chlorinated monoclinic HfO2(-111), with 9.2 Cl per nm², reaction Hf* + N2H4(g) → Hf(N2H4)* at a top Hf atom (originally bonded to 4 O and 3 Cl), 1.31 nm² cell by ωB97M-V//r2SCAN+rVV10 (remark: not checked against measurements; includes the strain of a crowded layer; may include a rearrangement of the surface) => energy of reaction for ligand uptake -1.77 eV
gas-phase reaction Mo(OiPr)5 → MoH(OiPr)4 + Me2CO by ωB97M(2)//PBE0-D3(BJ) (remark: not checked against measurements) => reaction enthalpy at 298 K 171.7 kJ/mol
the reaction CH3CH(CH3)CH2CH(CH3)CH3* → CH3CH(CH3)CH2C(CH3)CH3* + H* on Ru(0001) by rev-vdW-DF2 => C-H separation at the saddle point for the dissociating bond 1.59 Å, ν_imag of the transition state (magnitude, slab frozen) 904 1/cm, q_ads(TS), net Bader charge -0.13 e, zero-point energy contribution to the forward activation barrier -0.17 eV
transition state for MoO₂Br₂ + cyclo[OSiH₂OSiH₂] → MoO₂(OSiH₂OSiH₂Br)Br in the gas phase, singlet path; second reactant: a molecular model of a siloxane ring of two Si; surface modeled: silica by ωB97X-D3(BJ) => incipient Si–Br bond distance 2.42 Å, Mayer bond order of the forming Si-Br bond 0.72
tetragonal HfO₄Si (I4₁/amd, #141), arsenic substituting for hafnium (As(Hf)) by DD-RSH-CAM (remark: a charge may not be stable; this method missed its lab check) => (0/+) level relative to the valence band maximum 3.02 eV, (0/+) level's depth below the conduction band minimum 5.85 eV, (-/0) level relative to the valence band maximum 3.09 eV, (-/0) level's depth below the conduction band minimum 5.78 eV
low-density a-InGaZnO₄ model with ρ = 5.24 g·cm⁻³, O atom (bonded to 1 In and 2 Ga; 2.38 Å from the defect) at an O vacancy holding one H (charge +1; as H on metal; the missing O was bonded to 2 In, 1 Ga and 1 Zn; nearest metals Ga at 1.8 Å, Zn at 2.0 Å, In at 2.5 Å, In at 3.1 Å and In at 3.7 Å) by r²SCAN (remark: such values missed their lab check; a learned potential made the glass) => C_Q(¹⁷O) 4.25 MHz, asymmetry parameter η of the electric field gradient tensor 0.34
gas-phase reaction MnCp(CO)2(PF3) → MnCp(CO)(PF3) + CO by a collision-limit estimate on PBE0-D3(BJ) (remark: not checked against measurements; a ground state's spin is unsure) => log10 of the upper limit to the high-pressure-limit rate constant (s⁻¹) at 200 °C -4.0, log10 of the upper limit to the high-pressure-limit rate constant (s⁻¹) at 300 °C 0.1, log10 of the upper limit to the high-pressure-limit rate constant (s⁻¹) at 400 °C 2.9
TiO₂ in the amorphous state, one He atom, one amorphous cell, at its Ti5O5 ring bottleneck, nearest atom 1.63 Å from the center in the gas-free matrix, minimum penetrant–matrix distance He–O 2.17 Å by rev-vdW-DF2 on r2SCAN+rVV10 geometries (remark: not checked against measurements; a learned potential made the glass; bonds of the glass change) => E_TS − E_gas for permeation (TS: highest point of the easiest path through the glass, gas: free-gas reference state) 1.02 eV, E_TS − E_min for diffusion (TS: highest point of the easiest path through the glass, min: lowest-energy site) 0.98 eV
AlH₃I* + TiI₃* -> TiHI₃* + AlH₂I* on γ-TiAl(110) with Al termination by optB88-vdW//rev-vdW-DF2 (remark: the same calculation in rev-vdW-DF2 missed its lab check; a bond is so stretched that an adsorbate may be little more than its pieces; the saddle is only one stage's, and another may be higher; DFT didn't follow the whole path) => activation energy relative to the separately adsorbed reactants 0.25 eV
surface reaction SiBrN(CH₃)₂(a) → SiN(CH₃)₂(a) + Br(a) on the Si termination of TiSi(210) (unit cell axes b < c < a) by harmonic transition-state theory on RPBE//rev-vdW-DF2 => log10 of the forward rate constant in s⁻¹ at 200 °C 11.9, log10 of the forward rate constant in s⁻¹ at 300 °C 12.1, log10 of the forward rate constant in s⁻¹ at 400 °C 12.2, log10 of the reverse rate constant in s⁻¹ at 300 °C, per site at unit coverages 11.0
cadmium-doped tetragonal Hf₀.₅Zr₀.₅O₂ (space group P42/nmc) with Cd on 9.38% of its cation sites and compensating vacancies on 4.69% of its O sites, fully relaxed, single Zr₁₅Hf₁₄Cd₃O₆₁ SQS by r²SCAN (remark: the same calculation in r2SCAN+rVV10 missed its lab check; the polar phase is strongly distorted; a more distorted form of the stress-free polar phase is lower; the tetragonal cell is distorted, and is tetragonal only on average) => ΔE relative to the polar Pca2_1 phase -44.8 meV per formula unit
aqueous half-reaction [Cu(OH)4]⁻ + H⁺ + e⁻ ⇌ [Cu(OH)3(H2O)]⁻ by ωB97M-V/C-PCM//B3LYP-D4 with no outer waters (remark: the same calculation in ωB97M-V/SMD missed its lab check) => standard reduction potential vs. SHE 1.48 V
monoclinic (P21/c) Hf0.5Zr0.5O2 with Ge on 6.25% of the cation sites and uncompensated vacancies on 1.56% of the O sites, stress-free, one quasi-random Hf15Zr15Ge2O63 cell by GGA-PBEsol (remark: not checked against measurements) => ε_r^S (static, mean) 19.4, average high-frequency dielectric constant ε_∞ 5.18, smallest principal component of the clamped static dielectric tensor 16.5, middle eigenvalue of the static dielectric tensor at fixed strain 19.8, largest principal static dielectric constant at fixed strain 21.8
cubic Ir (Fm3̄m, #225), freestanding 1.11-nm-thick (111)-oriented thin film, 5 layers of atoms, upper face decorated with ordered chlorine adatoms at an areal density of 7.8 nm⁻² by r²SCAN (remark: this method missed its lab check on elements' work functions) => WF (avg. of top and bottom faces) 5.68 eV
alpha-quartz O₂Si (P3₂21, #154), vanadium substituting for silicon, total magnetization (μB): 1 for q = 0, 2 for q = -1 by HSE => (-/0) level relative to the valence band maximum 4.92 eV, (-/0) level's depth below the conduction band minimum 2.90 eV
Ti→Ni substitution (Ti in place of Ni) at the Σ3 (111)[11̄0] symmetric tilt GB in CsCl-structure NiAl, areal solute density 1/0.57 nm⁻² by RPBE (remark: not checked against measurements) => ΔW_sep per solute atom (Rice-Wang), solute at the most stable site of either fracture surface, negative for embrittlement -0.55 eV
gaseous CH2FCHF2⁺, doublet, cation of: 1,1,2-trifluoroethane by ωB97X-D3(BJ) => shortest carbon–fluorine bond length 1.283 Å, r_max(C–F) 1.291 Å, shortest carbon–hydrogen bond length 1.092 Å, r_max(C–H) 1.097 Å, C–C interatomic distance 1.980 Å
gas-phase dissociative electron attachment e⁻ + Ta(NEt)Br3 → TaBr3 + NEt⁻ by PBE0-D3(BJ)//ωB97X-D3(BJ) (remark: not checked against measurements; a ground state's spin is unsure) => thermochemical threshold E_th(0 K) 5.95 eV
rupture of the silicon-silicon bond in SiH(OSiH₃)(SiH₃)-SiH₃ (a molecular model of native oxide on Si) on attack by the OH⁻ ion in water, 1 M etchant, 3 more waters treated explicitly, associative channel by ωB97M-V/SMD//B3LYP-D4 (remark: this method missed its lab check) => Gibbs free energy of association of the separated reactants into the reactant complex at 25 °C 33.2 kJ/mol, ΔG for forming the first intermediate, an adduct, from the separate reactants at 25 °C 5.8 kJ/mol, free energy of the second transition state (Si–Si bond breaking) with respect to the isolated reactants at 25 °C 13.8 kJ/mol, Gibbs free energy of the second intermediate (bond cleaved, new group on the central atom) relative to the separated reactants at 25 °C -1.5 kJ/mol, ΔG(TS3, H transfer) vs. separated reactants at 25 °C 1.5 kJ/mol, relative free energy of the product complex (PC) at 25 °C, with the sum of the isolated reactants set to zero -107.3 kJ/mol
tetragonal (P42/nmc) HfO2 with Ce on 3.12% of the cation sites, stress-free, one quasi-random Hf31CeO64 cell by r2SCAN+rVV10 (remark: not checked against measurements) => VRH bulk modulus 207 GPa, G_H 73 GPa
La on the Hf sublattice paired with a missing O atom at the 180° ferroelectric domain wall on (010) in polar orthorhombic (Pca2₁) HfO₂, tetragonal order retained and polar layers in registry across the DW, defect charge +1, sites (0, 0, 0) and (0.25, -0.25, -0.25) of the nonpolar reference cell, O site coordination 3, 1 pair/53 Å² of DW, DW propagation by intra-tetrahedral O displacement by PBEsol on r2SCAN+rVV10 geometries (remark: not checked against measurements) => DW migration barrier, defect-free, same wall area 0.234 eV
single Li atom adsorbed on a free-standing 1H-MoS₂ monolayer containing one substitutional Nb at one Mo site, at the first-order saddle point of the penetration path by r2SCAN+rVV10 => out-of-plane distance from the centre plane of the sheet 0.00 Å, net atomic charge of Li from Bader analysis 0.80 e, Li magnetic moment (Hirshfeld) 0.00 μ_B, net spin magnetization 0 μ_B, shortest lithium–molybdenum distance 2.15 Å, shortest lithium–niobium distance 2.19 Å
diamond cubic Si (Fd-3m), Au on Si's site, charge +1, spin 1, about Cs symmetry, nucleus: Si with 3 Si at 2.33 to 2.38 Å and 1 Au at 2.44 Å, 2.44 Å from the atom with the most spin, mean of 2 alike by r2SCAN on HSE06 geometries (remark: the ground state is unsure) => integrated spin magnetization in the atom's Voronoi volume 0.213 electrons
monoclinic O₂Zr, rhodium substituting for zirconium (Rh(Zr)), total magnetization (μB): 2 for q = +1, 1 for q = 0 by HISS (remark: the carrier changes its orbital on the way; the host also self-traps holes; such barriers missed their lab check, and real ones can be far lower) => classical h⁺ capture barrier (CCD curve crossing, q_initial = 0) 0.05 eV, ΔE_b for h⁺ capture (Marcus), initial charge state 0 0.02 eV